When orthorhombic Sr$_{3}$Ag$_{4}$Ga$_{4}$ [Immm] is calculated with the learned potential PET-OMATPES (at r²SCAN's structures), the formation energy by a learned potential is -0.364 eV per atom, the height above the mixture of other formulas by a learned potential is 56 meV per atom and the pressure by a learned potential at DFT's cell is -0.3 GPa.